Calculated properties

| crystal | symmetry | system | theory | hole mobility from full matrix elements, along the best axis [cm²/(V s)] | hole mobility in the basal plane, where the crystal is tetragonal, trigonal or hexagonal [cm²/(V s)] | hole mobility along c, where the crystal is tetragonal, trigonal or hexagonal [cm²/(V s)] | weighted hole mobility, the mobility times the density-of-states mass to the power 3/2 [cm²/(V s)] | momentum relaxation time of holes [fs] | size of the Seebeck coefficient with 10¹⁸ holes per cm³, by that model [μV/K] |
|---|---|---|---|---|---|---|---|---|---|
| CuAlTe2 (copper aluminum ditelluride) | I-42d | carriers: holes | PBEsol, with HSE06's band energies | 350 | 270 | 350 | 110 | 90 | 390 |